Computed values

crystal & symmetry & method & calculated smallest direct gap [eV] \\
\hline
Al$_{2}$PSb & No. 26 & CAM-B3LYP & 4.146 \\